First-principles data

1. BiTaO4 in Pnna, on the r2SCAN+D4 structure: r2SCAN (remark: of the electrons alone, at long wavelengths) refractive index 2.32, birefringence magnitude 0.0677